Calculated properties

Formula  Space group  Method  Elastic modulus c45 [GPa]  Elastic modulus c46 [GPa]  Elastic modulus c56 [GPa]
CaH4P2O8  P-1, triclinic  r2SCAN  6.8  6.2  -5.2